DFT results

## rhombohedral ordered Cd0.5Zn0.5Se0.5Te0.5 [R3m, rhombohedral], +2.4% biaxial strain in the (10-10) plane, other dimensions held
Stillinger-Weber (force field) results
remark: without LO-TO splitting
maximum zone-center phonon frequency (no LO-TO splitting): 289 1/cm

## hexagonal TiCu [P-6m2, hexagonal]
PET-OMat-S (machine-learned potential) results
softest optical mode frequency at q = 0 (negative if unstable): 111.6 1/cm

## monoclinic YAlO3 [Cm, monoclinic]
MACE-MPA-0 (machine-learned potential) results
remark: without LO-TO splitting
maximum zone-center phonon frequency (no LO-TO splitting): 833 1/cm

## monoclinic BiPN2Cl4 [Cm, monoclinic]
PET-OMat-S+D3(BJ) (machine-learned potential) results
E_f: -0.34 eV/atom

## HfZr2TiO8 [P2], P2 order with 75% unlike pairs
DFT-r2SCAN results
mass per unit volume: 5.502 g/cm³
avg. NN distance r_NN: 2.009 Å
unit-cell edge length a: 5.576 Å
b lattice parameter: 11.17 Å
c lattice constant: 5.900 Å
conventional unit-cell parameter β: 118.1 deg

## trigonal In2AlP3 [P3m1, trigonal], -1.6% uniaxial strain along [0001]
WC results
theoretical E_g^dir: 1.051 eV

## ordered Bi2S1.5Te1.5, two-dimensional structure, +2% uniaxial strain in its plane, at right angles to a shortest lattice vector
DFT (LDA) results
remark: doubtful
conduction band minimum below the vacuum level: 4.66 eV

## orthorhombic GaB2As3 [Imm2, orthorhombic], +1% biaxial strain in the (001) plane
revPBE results
directionally averaged hole effective mass (harmonic mean): 0.199 m_0
strain energy: 2.098 meV per atom
mean in-plane stress (negative in compression): 1.923 GPa

## rhombohedral ordered ZnSe0.5Te0.5 [R3m, rhombohedral], -3% biaxial strain in the (0001) plane
DFT-PBE results
relative change in the (0001) interplanar spacing: 1.841 %

## trigonal InGaAl4N6 [P3m1, trigonal]
DFT-PBEsol results
conduction-band effective mass: 0.29 m_0

## hexagonal CsTiCl3 [P63/mmc, hexagonal], -1.5% biaxial strain in the (0001) plane
PET-OMat-S (machine-learned potential) results
strain energy: 0.952 meV per atom
mean in-plane stress (negative in compression): -0.388 GPa

## TiGe [P63/mmc]
DFT-PBE results
DOS within ~0.2 eV of E_F: 0.283 states/eV per atom

## Zn2Ta2CrO8 [C2/c]
PBE+U results
highest spin magnetic moment among all atomic sites: 3.710 Bohr magnetons

## TlNbO4 [Cmmm]
DFT-PBEsol results
bulk modulus: 155 GPa

## monoclinic Ba3VRhO6 [C2/c, monoclinic]
PBE+U results
E_f: -2.57 eV/atom

## SnSe2, two-dimensional structure, on the lattice of ZrSe2
DFT-PBEsol results
softest optical mode frequency at q = 0 (negative if unstable): 110.4 1/cm